DFT results

## hexagonal elemental ruthenium [P6_3/mmc], vacancy-trapped fluorine, nearest neighbors of F: 3 Ru
r2SCAN results
shortest F-Ru distance: 2.15 Å
distance of F from the nearest ideal Ru site (a vacated one): 0.72 Å